Formula, Method, Remark, Activation energy for migration of interstitial F along [-111] [eV], Activation energy for migration of interstitial F along [2-57] [eV]
F diffusion along the bcc-Mo Σ13 (431)[-111] symmetrical tilt grain boundary, RPBE, the same calculation in r2SCAN missed its lab check, 0.62, 1.65